First-principles data

| Formula | Case | Functional | Remark | Result |
|---|---|---|---|---|
| hydroxylated α-Al2O3(0001) (15.3 bridging OH/nm²) | Al atom (bonded to 3 N, and to O of the surface) of intact adsorbed Al(NMe2)3, coverage 0.73 per nm² | PBEsol ΔSCF on r2SCAN+rVV10 geometries | its lab check passed, but had no case like this; its calibration, in a metal, may not carry over | Al 2p3/2 core ionization energy (relative to the vacuum level of the surface with no adsorbate, calibrated using one experimental peak) 77.27 eV |
| clean Al(111) | surface Al atom (bonded to 9 Al, and to Ga of the adsorbate; level with the adsorbate-free surface's top heavy atom; one of 3 alike) beside the adsorbed product of the step GaMe3 → GaMe2* + Me*, coverage 0.91 per nm² | r2SCAN ΔSCF on r2SCAN+rVV10 geometries | its lab check passed, but had no case like this; the product may have lower forms | Al 2p3/2 binding energy (referenced to the Fermi level, calibrated to one measured line) 72.60 eV; EB(Al 2p3/2) − EB(substrate Al 2p3/2) -0.05 eV; Al 2p3/2 XPS shift due to initial-state effects, measured from the substrate's own peak 0.04 eV; final-state (screening) contribution to the Al 2p3/2 binding energy shift from the substrate line -0.09 eV |
| clean (10-10) surface of AlN | surface Al atom (bonded to 4 N, and to Ga of the adsorbate; 1.0 Å below the adsorbate-free surface's top heavy atom) beside reacted GaEt3 (split into C4H10Ga (on Al and N) and C2H5 (on Al)), coverage 1.08 per nm² | PBEsol ΔSCF on r2SCAN+rVV10 geometries | its lab check passed, but had no case like this; its calibration, in a metal, may not carry over; other products may be lower | Al 2p3/2 core ionization energy (relative to the vacuum level of the surface with no adsorbate, calibrated using one experimental peak) 77.68 eV |